DFT results

compound  space group  case  theory  remark  result
Sn₂GeSiO₈  #65  -  LAK  -  hole effective mass (harmonic mean over directions) 1.440 m₀
AuAgO₈Cl₂  #160  -  PBE+D3(BJ)  doubtful  E_f 0.2 eV/atom
AlBN₂  #187  -  HSE06  -  calculated minimum direct energy gap 3.683 eV
CdP2  I4122  +4.5% shear strain between [110] and [001]  PBEsol  doubtful  hole effective mass (harmonic mean over directions) 0.669 m₀